[RPBE ΔSCF on r²SCAN+rVV10 geometries] bare Ir(111) surface, surface Ir atom (bonded to 9 Ir, and to N of the adsorbate; 0.1 Å above the adsorbate-free surface's top heavy atom; one of 2 alike) beside the adsorbed product of the step Ti(NMe2)4 → Ti(NMe2)3* + NMe2*, adsorption density 0.98 nm⁻² (remark: its lab check passed, but had no case like this; the product may have lower forms): BE(Ir 4f7/2) relative to the Fermi edge with single-line experimental calibration = 60.53 eV, Ir 4f7/2 BE shift from the substrate signal = -0.28 eV